Simulation summary

We ran HSE06 on BiMg6RhSn10O30 [No. 8] and found that its net magnetic moment μ is 0.00 μB/atom.

We ran r²SCAN+rVV10 on Sc4AsS4 [No. 166] and found that its net magnetic moment μ is 0.00 μB/atom.

We ran PBEsol on La4CuGaAs2F2 [No. 194] and found that its net magnetic moment μ is 0.00 μB/atom.

When Lu2Ge2O7 [No. 62] is calculated with r2SCAN, the net magnetic moment μ is 0.00 μB/atom.

We ran PBEsol on CeZr2C2N [No. 129] and found that its net magnetic moment μ is 0.00 μB/atom.

We ran r²SCAN+rVV10 on SrGdCuSe3 [No. 62] (remark: the magnetic order is undecided) and found that its net magnetic moment μ is 0.00 μB/atom.

When Nb2O5 [I-4] is calculated with r2SCAN, the net magnetic moment μ is 0.00 μB/atom.

When Ni2Cu2Zn3Ge [No. 166] is calculated with r²SCAN+rVV10, the net magnetic moment μ is 0.00 μB/atom.

When KSc2OTe2 [No. 123] is calculated with r2SCAN, the net magnetic moment μ is 0.00 μB/atom.

When Sc3Ta2Pb2B8 [No. 47] is calculated with r2SCAN, the net magnetic moment μ is 0.00 μB/atom.

We ran r2SCAN on Sr10La2Cu3O6N6 [Immm] (remark: the magnetic order is undecided) and found that its net magnetic moment μ is 0.04 μB/atom.

When Ba4Sr12LaSbS16 [No. 2] is calculated with r²SCAN+rVV10, the net magnetic moment μ is 0.00 μB/atom.